1. InGaZnO4 (amorphous, quench rate = 270 K/ps), O atom (bonded to 1 Ga and 3 Zn; to 1 Ga and 2 Zn without the defect; 3.05 Å from the defect) at interstitial H (charge +1; as a hydroxyl; nearest metals Zn at 2.3 Å, Zn at 2.4 Å, Ga at 2.5 Å, Ga at 2.8 Å and In at 3.2 Å): DFT-r2SCAN (remark: such values missed their lab check; a learned potential made the glass) quadrupole coupling C_Q of ¹⁷O -3.11 MHz, field-gradient asymmetry η 0.68
2. hydroxylated monoclinic HfO2(-111) with 2.3 × 10¹⁴ terminal and 2.3 × 10¹⁴ bridging OH cm⁻², after adsorbing 1.5 × 10¹⁴ HF cm⁻², 1.31 nm² cell: RPBE//r2SCAN+rVV10 shift of the vacuum level from the unmodified surface (against the potential deep in the slab) -0.27 eV
3. La-doped wurtzite ZnO with La on 4.17% of cation sites and charge-compensating vacancies on 2.08% of cation sites, stress-free, one quasi-random Zn45La2O48 cell: DFT-PBEsol (remark: the same calculation in r2SCAN+rVV10 missed its lab check) optical permittivity perpendicular to c 4.98, optical permittivity along c 5.08
4. bare Si(100), with buckled dimers (p(2×2)), Al atom (bonded to C and 2 Cl, and to Si of the surface) of intact adsorbed AlMeCl2, coverage 0.85 per nm²: r2SCAN ΔSCF on r2SCAN+rVV10 geometries (remark: its lab check passed, but had no case like this; its calibration, in a metal, may not carry over; at best metastable, as a reacted form is lower) core-level Al 2p3/2 binding energy (from the vacuum level of the adsorbate-free surface, calibrated to one measured line) 79.39 eV
5. Si atom adsorbed on the Si-terminated C49-HfSi2(021) surface, ideal cut: DFT-r2SCAN (remark: not checked against measurements; a lower path may exist; another, rearranged cut of this plane is lower; this ideal face wouldn't be stable in equilibrium) Vineyard attempt frequency (across [100]) 31 THz, magnitude of the saddle's imaginary frequency (across [100]) 3.3 THz
6. gas-phase reaction Rh(acac)(cod) → Rh(cyclo[CH2CH2CHCHCH2CHCHCH])(acac) + H, acac: acetylacetonate, cod: 1,5-cyclooctadiene: rev-vdW-DF2//PBE0-D3(BJ) (remark: not checked against measurements) reaction enthalpy at 298 K 360.0 kJ/mol
7. the reaction Ir(C2H4)* → Ir* + C2H4* on Ir(111): optB88-vdW//rev-vdW-DF2 (remark: this method puts whole depositions too far uphill) reaction energy (each species adsorbed separately) 0.67 eV
8. Zn(OH)(H2O)2-OIn(OH)2(H2O) + HF2⁻ reaction in water (Zn-O cleavage, cluster model of In, Ga, Zn or Sn oxide, e.g. IGZO, ITO), 3 further explicit waters, etchant at 1 mol/L, a path on which the metal first binds the new group: ωB97M-V/C-PCM//B3LYP-D4 (remark: this method missed its lab check; the change with temperature is unreliable; the metal has fewer neighbors than in many solids, so may react far more easily than its film; the metal may hold too few waters; ωB97M-V's barriers on metals are below measured ones; forms with a further bridge, which can be much lower, were left out) log10 of the Eyring rate per bond in s⁻¹ (80 °C, 1 mol/L of etchant) 7.6
9. the reaction cyclo[CH2CH2CHCHCH]* → CpH* + H* on Si-terminated TiSi(210) (axes b < c < a): harmonic transition-state theory on r2SCAN+rVV10//rev-vdW-DF2 (remark: the same calculation in rev-vdW-DF2 missed its lab check on barriers) log10 of the forward rate constant in s⁻¹ (200 °C) 6.6, log10 of the forward rate constant in s⁻¹ (300 °C) 7.6, log10 of the forward rate constant in s⁻¹ (400 °C) 8.4, log10 of the backward rate constant in s⁻¹ (300 °C, per site at unit coverages) 8.8
10. bare tungsten(110), reaction [S]* + Hf(OiPr)4 → OiPr* + [S]Hf(OiPr)3 (Hf(OiPr)4 = tetraisopropoxohafnium) at a full inhibitor layer of butanethiol (bound by BuSH → C4H9* + S* + ½ H2; 2.7 per nm²), less one molecule per cell,, 1.48 nm² cell, gas at 10 Pa: transition-state theory on rev-vdW-DF2//r2SCAN+rVV10 (remark: not checked against measurements; no saddle was found; the products lie above the transition state; with estimated vibrations) log10 of the net rate per site in s⁻¹, ignoring competing reactions (150 °C) -44.3, log10 of the net rate per site in s⁻¹, ignoring competing reactions (250 °C) -33.4, log10 of the net rate per site in s⁻¹, ignoring competing reactions (350 °C) -27.7
11. an interstitial O2 molecule in amorphous In-Ga oxide (In:Ga = 2:1), charge -1, as a superoxide ion, with O bonded to Ga at 2.14 Å, In at 2.48 Å, and O bonded to In at 2.31 Å, In at 2.38 Å: DFT-r2SCAN (remark: a learned potential made the glass) O-O bond length 1.315 Å, highest harmonic wavenumber of the defect's atoms, with the host held 1194 cm-1, mean Bader charge of that O -0.40 e
12. Sc-doped wurtzite AlN with Sc on 41.7% of cation sites, (0001) film at +1% biaxial strain, one quasi-random Al28Sc20N48 cell: r2SCAN+rVV10 mean Bader charge of Al 2.49 e, mean Bader charge of Sc 1.88 e, mean Bader charge of N -2.24 e
13. CH3-terminated amorphous SiO2 (4.1 Si-CH3 nm⁻²), Si atom (in a molecule with no bond to the surface; bonded to 4 O) of intact adsorbed Si(OEt)4, coverage 0.69 per nm²: PBEsol ΔSCF on r2SCAN+rVV10 geometries (remark: its lab check passed, but had no case like this; one small patch, and a learned potential made the glass) core-level Si 2p3/2 binding energy (from the vacuum level of the adsorbate-free surface, calibrated to one measured line) 106.69 eV, core-level Si 2p3/2 binding-energy shift (relative to the substrate's own line) -1.14 eV
14. rutile-structured TiO2 with 1 nitrogen substituted for oxygen and 1 interstitially incorporated hydrogen per 16 formula units, lowest arrangement found, stress-free, space group Cm, the ideal rutile cell's axes a ≤ b: r2SCAN+rVV10 (remark: not checked against measurements; the rutile cell can't hold a distortion that may lower it; undoped rutile TiO2 comes out much too soft; includes local shifts around the defects) mean polar displacement of Ti along a 0.041 Å, mean polar displacement of Ti along b 0.020 Å, mean polar displacement of Ti along c 0.000 Å
15. beryllium-doped ZrO2 in the polar Pca2_1 phase, Be on 3.12% of cation sites with compensating V_O on 1.56% of O sites, stress-free, one quasi-random Zr31BeO63 cell: DFT (LDA) (remark: not checked against measurements) mean optical permittivity 5.40
16. MgO (Fm-3m), P on O's site, net spin 1 μB at charge +4 and 0 μB at charge +3: DFT-HSE06 (remark: it has rearranged away from the named sites; one charge is never the lowest (negative U); an unsure charge correction; such barriers missed their lab check, and real ones can be far lower) classical capture barrier from the configuration-coordinate curves (hole capture at charge +3) 0.00 eV, Marcus capture barrier (hole capture at charge +3) 0.00 eV